Calculations on Be3 Hg2 Se3 Te2 (Cm) (+1% uniaxial deformation along [010]) with GGA-PBEsol yield an electron effective mass of 0.12 mₑ.
With HSE06+D3, we obtain for carbon dioxide (Pbcn) (under 6 GPa) an electron effective mass of 0.80 mₑ.